| Compound | System | Theory | Remark | Result |
|---|---|---|---|---|
| amorphous phase of In-Ga-Zn-O with 2:1:1 cation stoichiometry | O atom (bonded to 4 In; 3.72 Å from the defect) at interstitial H (charge -1; as a hydroxyl; nearest metals In at 2.5 Å, In at 2.7 Å, Zn at 2.8 Å, Zn at 2.8 Å and In at 2.9 Å) | r2SCAN meta-GGA | not checked against measurements; a learned potential made the glass; the structure isn't a minimum in HSE06; metals trap two of the electrons, and in HSE06 such forms are almost never as stable as charge +1; includes a lasting rearrangement of the glass; without the cell's charged background, about 0.2 eV higher per unit of positive charge; with the core hole its sign may differ | O 1s binding energy shift without final-state effects, relative to the O average in the defect-free film 0.45 eV; O 1s binding energy shift in the initial-state approximation, relative to the same atom without the defect 0.12 eV |
| clean (110) facet of Mo | MoCl5 adsorbed on a full inhibitor layer of (dimethylamino)trimethylsilane (bound by SiMe3(NMe2) → SiC5H14N* + ½ H2; 2.0 per nm²), cell footprint 1.54 nm² | transition-state theory on rev-vdW-DF2//r2SCAN+rVV10 | not checked against measurements; the inhibitors move aside, over an unknown barrier; with estimated vibrations | kB T² d ln k_des/dT for molecular desorption at 400 °C 2.80 eV; log10 of the rate coefficient for molecular desorption in s⁻¹ at 250 °C -9.0; log10 of the rate coefficient for molecular desorption in s⁻¹ at 400 °C -2.9; log10 of the rate coefficient for molecular desorption in s⁻¹ at 550 °C 0.9 |
| bare m-ZrO2(-111) surface | B atom (in B2H6; bonded to 4 H, and to Zr of the surface) of reacted B2H6 (rearranged), adsorbate coverage of 0.75 per nm² | PBEsol ΔSCF on r2SCAN+rVV10 geometries | not checked against measurements; other products may be lower | B 1s binding energy minus that of B bonded to 4 H and B in gaseous B2H6 -3.40 eV |
| hydrogen interstitial (H_i) in a-InGaZnO4 quenched at a rate of 270 K/ps | structure 7, 168 atoms per cell | DD-PBE0 | a learned potential made the glass; not checked against measurements | position of the (+1/-1) defect level below the bottom of the conduction band (energetically most favourable site for each charge, hydride centres only at -1) -0.48 eV; Ec − E(+1/-1), lowest-energy site for each charge state -0.33 eV |
| C2H2 adsorbed on Al-terminated θ-CuAl2(001) precovered with 13.7 O per nm² | 1.46 nm² cell | r2SCAN+rVV10//rev-vdW-DF2 | the same calculation in rev-vdW-DF2 missed its lab check on clean surfaces; the surface itself rearranges; the layer rearranges into a lower form than its reference; an adsorbed state may be short-lived; the layer has a lower arrangement that the search missed; may include a further rebuilding of the surface | binding energy to the surface (negative if bound) -1.78 eV; E_ads − E_ads(clean surface), positive if weaker 0.69 eV |
| InF3(01-12) | ligand transfer F* + Hacac → acac* + HF, which hands acac to a top In atom (originally bonded to 6 F), 1.17 nm² cell | r2SCAN+rVV10 | not checked against measurements; the product has a lower form | ΔE_rxn (separated reactants → separated products) 0.32 eV; desorption energy of the gaseous reaction product 1.15 eV |
| amorphous InGaO_x (In/Ga = 1/1) | Ga atom (bonded to 4 O; 2.67 Å from the defect) at interstitial H (charge -1; as H on metal; nearest metals Ga at 1.6 Å, In at 1.9 Å, Ga at 2.7 Å, In at 2.9 Å and Ga at 3.0 Å) | r2SCAN meta-GGA | such values missed their lab check; a learned potential made the glass; usually not the lowest form at this charge | C_Q(⁷¹Ga) 15.4 MHz; quadrupolar asymmetry 0.60 |
| splitting of chemisorbed CH3CHCH3 into adsorbed CH3CHCH2 and a hydrogen adatom on Al-terminated Al3Ti(110) | - | rev-vdW-DF2 | this method missed its lab check | activation energy from the adsorbed reactant 1.26 eV |
| an isolated pair of neutral Zr and Pd atoms | lowest electronic state found, head-on collision, by centre-of-mass energy | scalar-relativistic LDA | not checked against measurements | minimum internuclear distance at a collision energy of 1 eV 1.701 Å; minimum internuclear distance at a collision energy of 3 eV 1.649 Å; minimum internuclear distance at a collision energy of 10 eV 1.528 Å; minimum internuclear distance at a collision energy of 30 eV 1.357 Å; minimum internuclear distance at a collision energy of 100 eV 1.125 Å; minimum internuclear distance at a collision energy of 300 eV 0.908 Å |
| Hf(OH)2F-OHf(OH)3(aq) | starting species, no attack yet on the dash-marked bond | ωB97M-V/SMD//B3LYP-D4 | - | Wiberg bond order (WBO) of the hafnium–oxygen bond to the leaving group 0.92; partial charge on the central Hf from IAO population analysis 1.92 e; IAO atomic charge on the departing O atom -0.86 e; energy of the highest occupied molecular orbital -11.003 eV; energy of the lowest unoccupied molecular orbital (which may be diffuse) 0.509 eV |
| Si3N4(0001) (β phase, NH2: 6.0 nm⁻², NH: 6.0 nm⁻²) | C atom (in C2H7NSi; bonded to 3 H and N; one of 2 alike) of the adsorbed product of the step N-H* + N-SiH(NMe2)2* → (N)2SiH(NMe2)* + HNMe2 (earlier: SiH(NMe2)3 binds at N-H and loses NMe2 as HNMe2), adsorbate coverage of 0.67 per nm² | PBEsol ΔSCF on r2SCAN+rVV10 geometries | its lab check passed, but had no case like this; the product may have lower forms | C 1s core-level binding energy (CLBE, from the surface's pre-adsorption vacuum level, aligned to one measured peak) 289.89 eV |
| amorphous In-Ga-Zn oxide (In:Ga:Zn = 2:3:1) | In atom (bonded to 6 O at 2.09 to 2.37 Å), defect-free, quenched sample 2 | r2SCAN with semicore states | such values missed their lab check, which had only other elements; a learned potential made the glass | QCC C_Q for In-115 321 MHz |